Computed values

Sr2WO5 (C2); r2SCAN; mean electron mass 2.95 electron masses
monoclinic Ca2Sc3InO8 (calcium scandium indium oxide) (Cm, monoclinic); PBEsol; mean electron mass 1.07 electron masses
Na2LiCoH6 (P-3m1); LDA; mean electron mass 0.68 electron masses
Sr2SbSnP (P21/m); optB88-vdW; mean electron mass 0.18 electron masses